Computed values

DFT-r2SCAN predicts that Ni2Pt (space group C2/m) has an on-site magnetic moment m_Pt of 0.31 Bohr magnetons.

DFT-r2SCAN predicts that La2NiTiS5 (space group Cmc21) has an on-site magnetic moment m_Ni of 0.30 Bohr magnetons and an on-site magnetic moment m_Ti of -0.26 Bohr magnetons.

DFT-r2SCAN gives Ni2Rh6Pd (space group C2/m, monoclinic) an on-site magnetic moment m_Ni of 0.98 Bohr magnetons and an on-site magnetic moment m_Pd of 0.21 Bohr magnetons.

r2SCAN+U predicts that CsTl2NpBr8 (space group P2/m, monoclinic) has an on-site magnetic moment m_Tl of -0.11 Bohr magnetons and an on-site magnetic moment m_Np of 2.97 Bohr magnetons.